Computed values

crystal & space group & system & method & remark & result \\
\hline
cubic Zn4P6N12O & I-43m & gallium substitutional on zinc, 1/8 substitution & r2SCAN+D3(BJ)-ATM & - & total spin magnetic moment of the cell 1 μB; largest local magnetic moment (spin contribution) 0.195 μB \\
cubic SrTiO3 & Pm-3m & W substituting for Ti, 1 in 8 & DD-r2SCANH & doubtful & total spin magnetic moment of the cell 0.500 μB; largest local magnetic moment (spin contribution) 0.138 μB \\
monoclinic AlGa2N3 & Cc & manganese substitutional on aluminum, 1/6 substitution & r2SCAN & - & total spin magnetic moment of the cell 4 μB; largest local magnetic moment (spin contribution) 3.365 μB \\
LiSr2CuO4 & P4/mmm & neutral Cu-on-Li antisite, 32-atom cell & PBEsol & doubtful & total spin magnetic moment of the cell 0.222 μB; largest local magnetic moment (spin contribution) 0.083 μB \\
monoclinic Zn2Rb2OS2 & C2/m & neutral zinc monovacancy, 28-site supercell & PBEsol & doubtful: the moment doesn't fit the electron count, so bands are partly filled on this k-mesh & total spin magnetic moment of the cell 1.31 μB; largest local magnetic moment (spin contribution) 0.364 μB \\
monoclinic VZr2NaF11 & C2/m & oxygen substitutional on fluorine (site 4 of 5), 1/22 substitution & PBEsol & - & total spin magnetic moment of the cell 5 μB; largest local magnetic moment (spin contribution) 2.004 μB \\
tetragonal Be4KAs3 & P4/mmm & neutral arsenic monovacancy (8-fold site), 32-site supercell & PBEsol & doubtful: the moment doesn't fit the electron count, so bands are partly filled on this k-mesh & total spin magnetic moment of the cell 0.777 μB; largest local magnetic moment (spin contribution) 0.031 μB \\
rhombohedral NiBa3O4 & R-3c & iridium substitutional on nickel, 1/4 substitution & vdW-DF2 & - & total spin magnetic moment of the cell 4.996 μB; largest local magnetic moment (spin contribution) 1.196 μB \\
trigonal GaIn5P6 & P3m1 & neutral antisite gallium on the phosphorus sublattice (site 1 of 6), 36-site supercell & PBEsol & doubtful & total spin magnetic moment of the cell 0.094 μB \\
tetragonal ordered Sr0.5Ca0.5CuF4 & I-4 & neutral hydrogen interstitial, 24-site supercell & r2SCAN+D3(BJ) & - & total spin magnetic moment of the cell 3 μB; largest local magnetic moment (spin contribution) 0.758 μB \\
wurtzite BP & P63mc & Mn substituting for B, 1 in 36 & r2SCAN+rVV10 & - & total spin magnetic moment of the cell 4 μB; largest local magnetic moment (spin contribution) 3.240 μB \\
triclinic Zn2Cd3BeTe6 & P1 & manganese substitutional on zinc (site 1 of 2), 1/4 substitution & r2SCAN+rVV10 & - & total spin magnetic moment of the cell 5 μB; largest local magnetic moment (spin contribution) 4.479 μB \\
monoclinic MnLi2Br5 & Cm & germanium substitutional on manganese, 1/4 substitution & PBEsol & doubtful: the moment doesn't fit the electron count, so bands are partly filled on this k-mesh & total spin magnetic moment of the cell 4.333 μB; largest local magnetic moment (spin contribution) 3.672 μB \\
rhombohedral In3TiMg2S8 & R-3m & neutral magnesium monovacancy, 28-site supercell & r2SCAN+rVV10 & - & total spin magnetic moment of the cell 0.000 μB; largest local magnetic moment (spin contribution) 0.000 μB \\
Mg2SiO4 & Cmc21 & Cu substituting for Si, 1 in 6 & rVV10 & - & total spin magnetic moment of the cell 1 μB; largest local magnetic moment (spin contribution) 0.406 μB \\
monoclinic VWS2Se2 & Pm & neutral antisite vanadium on the tungsten sublattice (site 2 of 2), 24-site supercell & HSE06+D3(BJ) & - & total spin magnetic moment of the cell 4.996 μB; largest local magnetic moment (spin contribution) 1.133 μB \\